* Ge(100)-(2×1):H,OH with one of each on every dimer and all OH along the same edge of the row, O atom (bonded to 2 Ge of the surface) of reacted O3 (split into O (on Ge) and O2 (on Ge)), coverage 0.78 per nm²: r2SCAN+rVV10 (remark: other products may be lower) shortest O–Ge_surf bond distance 1.75 Å, longest O–Ge(surf) bond length 1.80 Å, vertical distance above the highest heavy atom of the adsorbate-free surface -1.5 Å